r2SCAN ΔSCF run on zinc-blende ZnSe, nearest-neighbor Cl(Se)–Li(Zn) pair, charge 0, atom: Se with 3 Zn at 2.41 to 2.42 Å and 1 Li at 2.48 Å, 2.5 Å from the defect (remark: such values missed their lab check, which had only other elements) finished: Se 3d BE shift vs. pristine crystal = -0.41 eV, initial-state component of the selenium 3d XPS chemical shift, referenced to the defect-free host = -0.52 eV, final-state contribution to the Se 3d core-level shift relative to the perfect crystal = 0.11 eV
r2SCAN with a full core hole run on amorphous In-Ga oxide (In:Ga = 1:1), O atom (of those within 4 Å) whose 1s level changes most at an O vacancy (charge 0) (remark: such values missed their lab check; a learned potential made the glass; some sites may ionize in a larger cell; some sites aren't minima in HSE06; some sites include a lasting rearrangement of the glass) finished: mean E_onset at the O K edge (3 sites bonded to 2 In + 2 Ga, threshold 0.25 Mb, broadening 1 eV, calibrated to expt. ZnO peak) = 531.55 eV, O K-edge onset for O bonded to 3 In (σ = 0.25 Mb, 1 eV broadening, calibrated to expt. ZnO peak, avg. of 3 sites) = 531.36 eV, mean E_onset at the O K edge (3 sites bonded to 3 In + 1 Ga, threshold 0.25 Mb, broadening 1 eV, calibrated to expt. ZnO peak) = 531.58 eV, mean E_onset at the O K edge (5 sites bonded to 1 In + 2 Ga, threshold 0.25 Mb, broadening 1 eV, calibrated to expt. ZnO peak) = 532.14 eV, O K-edge XAS centroid (528–548 eV, 1 eV broadening, calibrated to the measured ZnO peak, averaged over 32 sites) = 538.52 eV, lowest O K-edge XAS centroid among 32 sites (528–548 eV window, 1 eV broadening, aligned to the experimental peak of ZnO) = 537.94 eV
binary-encounter-Bethe (BEB) theory on G0W0 levels//ωB97X-D3(BJ) run on gaseous PtMe, name: methylplatinum (remark: not checked against measurements) finished: total electron ionization cross section at 10 eV = 0.580 Å², total electron ionization cross section at 12 eV = 1.70 Å², total electron ionization cross section at 15 eV = 3.48 Å², total electron ionization cross section at 20 eV = 6.15 Å², total electron ionization cross section at 30 eV = 9.36 Å², total electron ionization cross section at 50 eV = 11.6 Å²
DD-r2SCAN run on monoclinic ZrO2, substitutional vanadium on the Zr site, net spin 2 μB at charge -1 and 3 μB at charge -2 (remark: the host also self-traps holes; such values missed their lab check) finished: vertical emission energy for radiative hole capture at charge state -2 = 3.67 eV, vertical optical transition energy for hole ionization at q = -1 = 5.88 eV
r2SCAN-D4//ωB97X-D3(BJ) run on gaseous Re(N(CH3)2)Cl4 (remark: the singlet is spin-contaminated, so the true gap may be twice this; strong spin-orbit coupling is left out) finished: ΔE_ST (singlet minus triplet) = 33.8 kJ/mol
r2SCAN ΔSCF run on amorphous HfO2 capacitor with Ti3AlC(001) electrodes, O atom (bonded to 1 Ti at 2.04 Å and 2 Hf at 2.04 to 2.08 Å; 2.4 Å from the defect's centre; 2.2 Å into the amorphous HfO2 from the electrode's outer plane) at interstitial H (0.9 Å outside the electrode's outer plane) in a stack (remark: atoms' shifts narrowly missed their lab check; one small model of the interface; the stack's own moments are left out) finished: O 1s BE shift vs. the same atom without the defect = -0.18 eV
rev-vdW-DF2 run on bare NiAl(110), ordered monolayer of the carboxylic acid C9H18O2 (R-COOH → RCOO* + ½ H2, R = octyl), 4.33 molecules per nm², 1 per cell (remark: not checked against measurements) finished: energy change per molecule on reaction of the gas with the uncoated surface (negative if energy is released) = -2.13 eV, ΔE_rxn per unit area (vs uncoated surface + gas, negative if exothermic) = -9.2 eV/nm², bare-substrate work function = 4.97 eV
r2SCAN+rVV10 run on α-cristobalite SiO2(101) with 4.9 single silanols per nm², band of the Si-O stretch of OH bonded to Si (mixed with the motion of the slab's own bonds; the lower in wavenumber of 2 such; one mode per cell) at the reacting site after the step O-H* + SiH3(NiPr2) → O-SiH3* + HNiPr2, 1.6 nm² cell (remark: such values missed their lab check in r2SCAN+rVV10; the product may have lower forms) finished: harmonic frequency ω = 940 cm-1, harmonic band position after H → D exchange = 920 cm-1
r²SCAN run on amorphous multicomponent oxide with In, Ga and Zn cations in a mole ratio of 3:1:2, Ga atom (bonded to 4 O; 3.24 Å from the defect) at interstitial H (charge +1; as a hydroxyl; nearest metals Zn at 2.3 Å, Zn at 2.5 Å, Zn at 2.8 Å, Ga at 3.1 Å and Zn at 3.1 Å) (remark: not checked against measurements; a learned potential made the glass; without the cell's charged background, about 0.2 eV higher per unit of positive charge; with the core hole its sign may differ) finished: initial-state Ga 1s binding energy relative to the average for gallium in the defect-free film = 0.08 eV, Ga 1s binding energy shift in the initial-state approximation, relative to the same atom without the defect = 0.04 eV
HISS run on fluorine substituting for oxygen in amorphous indium gallium zinc oxide (In:Ga:Zn = 2:1:1), at an O site originally bonded to In at 2.10 Å, In at 2.17 Å, In at 2.19 Å, In at 2.38 Å (remark: a learned potential made the glass; not checked against measurements; one site in one model) finished: Fermi level, counted upwards from the conduction band minimum, at which the ion takes two electrons and parts into a neutral O vacancy and a distant ion (charge +1) = 0.27 eV
HISS run on m-HfO2, nearest-neighbor F(O)–In(Hf) pair, on the O site with 3 Hf neighbours at a mean 2.08 Å, net spin 1 μB at charge +1 and 0 μB at charge 0 (remark: the host also self-traps holes; from an extrapolated curve; such barriers missed their lab check, and real ones can be far lower) finished: hole capture barrier E_b (classical, CCD, initial charge state q = 0) = 0.05 eV, activation barrier for capture of a hole at charge 0, Marcus model = 0.05 eV
r²SCAN run on V2AlC [P63/mmc], B trapped at a vacancy of Al, B next to 6 V and 6 Al, including the vacancy's formation, B taken from α-rhombohedral B, removed Al referred to the pure element (remark: not checked against measurements) finished: energy of solution ΔE_sol (ZPE not included) = 2.24 eV
harmonic transition-state theory on optB88-vdW//rev-vdW-DF2 run on reaction MoCp(CO)2(NO)* → Mo(CO)2(NO)* + (Cp)* on Mo(321) precovered with 10.8 O per nm², 1.67 nm² cell (remark: the same calculation in rev-vdW-DF2 missed its lab check on clean surfaces' barriers; the surface itself rearranges; the layer rearranges into a higher form than its reference, and a lower one may exist; only an estimate, as no saddle converged; may be too fast, as any rise to the separated fragments isn't counted) finished: log10(k_1/s⁻¹), forward step, T = 200 °C = -12.9, log10(k_1/s⁻¹), forward step, T = 300 °C = -8.2, log10(k_1/s⁻¹), forward step, T = 400 °C = -5.0, decadic logarithm of the reactive sticking coefficient at 300 °C in the absence of blocking by the layer = -3.9
RPBE ΔSCF on r2SCAN+rVV10 geometries run on Pt(111)-(2×2) with 0.25 ML of O in fcc sites, C atom (in C5H5; bonded to H and 2 C; one of 2 alike) of the adsorbed product of the step RuCp2 → Ru(C5H5)* + C5H5*, coverage 0.94 per nm² (remark: its lab check passed, but had no case like this; the program warned about the relaxation's electronic state; the product may have lower forms) finished: C 1s BE (vs. E_F, one-point calibration to experiment) = 283.47 eV
LAK on r2SCAN geometries run on amorphous multicomponent oxide with In, Ga and Zn cations in a mole ratio of 1:3:2, Ga atom (bonded to 4 O; 3.64 Å from the defect) at interstitial H (charge -1; as H on metal; nearest metals Zn at 1.6 Å, Ga at 1.9 Å, Ga at 2.7 Å, Zn at 2.7 Å and Zn at 3.6 Å) (remark: such values missed their lab check; a learned potential made the glass; usually not the lowest form at this charge) finished: C_Q (e²qQ/h) of ⁷¹Ga = 8.5 MHz
r2SCAN-D4/SMD//B3LYP-D4 run on cleavage by aqueous HF of the Si–N bond of SiF2-NH in cyclic SiF2NH(SiH2NH), a cluster model for silicon nitride, 3 further explicit waters, etchant at 1 mol/L, associative path (remark: this method missed its lab check; ωB97M-V's Si-N barriers are far below those from measured etch rates) finished: free energy of activation ΔG_act (25 °C, max. rise from reactants or any prior minimum) = 27.8 kJ/mol, log10 of the Eyring rate constant per bond (s⁻¹) at 25 °C and 1 M etchant = 7.9
HSE06+rVV10 on r2SCAN+rVV10 geometries run on one Y atom on suspended single-layer 1H-MoSe2 with a vacancy cluster of one Mo plus three nearest-neighbour Se atoms, cut from the top face, where it lands from above, in a periodic sheet of 77 atoms finished: HOMO energy relative to the vacuum level on the atom's side = -5.54 eV, E_LUMO vs. vacuum level on the side with the atom = -4.74 eV
HSE06 run on zinc-blende GaP [F-43m], nearest-neighbor Zn(Ga)–Zn(Ga) pair, charge -1, spin 1/2, about C2v symmetry, nucleus: P with 4 Ga at 2.36 to 2.38 Å, 7.7 Å from the atom with the most spin, mean of 2 alike (remark: probably depends on the cell's size; the isotropic part lacks core polarization) finished: isotropic ³¹P hyperfine coupling constant = 9.81 MHz, ³¹P anisotropic hyperfine coupling constant b (A∥ = a + 2b) = 11.5 MHz
HSE06-D3(BJ)//r2SCAN+rVV10 run on H-terminated Ge(110) (one H per surface Ge atom), etch step (*Ge)(*GeH)2Ge• + SF4(g) → (*Ge)(*GeH)2GeF + SF3(g) (the dangling bond taking F from SF4), 1.36 nm² cell (remark: not checked against measurements; its electronic state is in doubt) finished: final-state energy relative to the separated reactants (products still adsorbed) = -1.01 eV
r2SCAN+rVV10 run on EtOH adsorbed on fluorinated α-Al2O3(0001), with 5.1 terminal F and 5.1 bridging F per nm², coverage 0.73 per nm², intact (remark: not checked against measurements; a bond of the surface opens) finished: E_ads (negative for stable adsorption) = -1.72 eV
ωB97M-V/SMD//B3LYP-D4 run on HCl-assisted oxidation of Si(OSiH3)2(SiH3)-H at its Si-H bond by H2O2 in aqueous solution (Si native oxide cluster model), 3 further explicit waters, etchant at 1 mol/L, its parts already together, one-step oxidation (remark: this method missed its lab check) finished: free energy of activation ΔG_act (25 °C, max. rise from reactants or any prior minimum) = 126.1 kJ/mol, base-10 logarithm of the per-bond Eyring rate in s⁻¹ at 25 °C and a pre-associated etchant concentration of 1 mol L⁻¹ = -9.3
DD-PBE0 on HSE06 geometries run on bixbyite In2O3 [Ia-3], vanadium (V, which isn't a vacancy) on In's site, charge +1, spin 1/2, on the In site with 6 O at a mean 2.19 Å, about C2 symmetry, nucleus: In with 6 O at 2.11 to 2.26 Å, 3.83 Å from the atom with the most spin, mean of 2 alike (remark: the isotropic part lacks core polarization) finished: isotropic hyperfine coupling constant a_iso for ¹¹⁵In = 18.1 MHz, anisotropic ¹¹⁵In hyperfine interaction constant b (A∥ = a + 2b) = 0.56 MHz
HISS run on H_i close to the Ge(110)–GeO2 boundary, 4.8 Å into the amorphous GeO2 from interface 2, bonded to 1 O at charge +1, bonded to 1 O at charge -1 (remark: one site in one model; shallow levels aren't counted; its depth differs with its charge) finished: charge state stable for all Fermi levels in the Ge band gap = 1 e
RPBE run on H2/TiN(111) (Ti-terminated, clean), coverage 1.08 per nm², intact (remark: the slab's magnetism is unchecked; at best metastable, as a reacted form is lower in r2SCAN+rVV10) finished: shortest adsorbate–surface H–Ti distance = 1.92 Å